Calculated properties

Compound, Space group, Method, Remark, B/G, P-wave velocity V_P [km s⁻¹], Shear wave velocity [km s⁻¹], Debye velocity [km s⁻¹], θ_D [K], "κ_ph,min [W/(m·K)]"
Ir2CeB2, Fddd, r²SCAN, "metallic, and in good metals electrons carry most of the heat", 3.38, 4.74, 2.18, 2.46, 297, 0.83
Sc5NS4, I4/m, r²SCAN, "metallic, and in good metals electrons carry most of the heat", 1.57, 7.30, 4.28, 4.75, 555, 1.4